When Mg on Cu's site in Cu2ZnGeTe4 (I-4) (site 2c at 0 0.5 0.25, in the growth that favours it most) is calculated with r2SCAN+rVV10 with HSE06 band edges, the ΔEf(q = +1) with the Fermi energy at the VBM is 0.32 eV and the ΔEf(q = 0) with the Fermi energy at the VBM is 0.85 eV.